amorphous In-Zn oxide (In:Zn = 1:5), O atom (bonded to 4 Zn; 2.65 Å from the defect) at interstitial H (charge +1; as a hydroxyl; nearest metals Zn at 2.5 Å, Zn at 2.5 Å, Zn at 2.6 Å, Zn at 2.7 Å and Zn at 2.8 Å) / LAK on r2SCAN geometries (remark: such values missed their lab check; a learned potential made the glass; includes a lasting rearrangement of the glass) / quadrupole coupling C_Q of ¹⁷O: -1.68 MHz